ωB97X-D3(BJ) run on gaseous Rh(EtCp)(C2H4)2⁺, doublet, cation of: (ethylcyclopentadienyl)bis(ethylene)rhodium finished: lowest Hirshfeld spin population on one ethylene ligand = 0.08, highest Hirshfeld spin population on one ethylene ligand = 0.09
ωB97X-D3(BJ) run on gaseous Ir(C5Me5)(C2H4)2⁺, doublet, cation of: bis(ethylene)(pentamethylcyclopentadienyl)iridium finished: lowest Hirshfeld spin population on one ethylene ligand = 0.14, highest Hirshfeld spin population on one ethylene ligand = 0.15